GGA-PBEsol predicts that the band of the Si-O stretch of OH bonded to Hf and Si (mixed with the torsion of OH bonded to Si; 2 modes per cell) at the reacting site before the step Hf-O-H* + SiCl4 → Hf-O-SiCl3* + HCl (earlier: HfCl4 binds at O-H and loses Cl as HCl, then H2O replaces the grafted group's Cl with OH, releasing HCl (three times)) on alpha-cristobalite SiO$_2$ (101) surface carrying 4.9 × 10¹⁴ single silanols/cm² (supercell cross-section 1.6 nm²) (remark: such values missed their lab check in r2SCAN+rVV10) has a harmonic wavenumber (intensity-weighted mean) of 845 cm-1.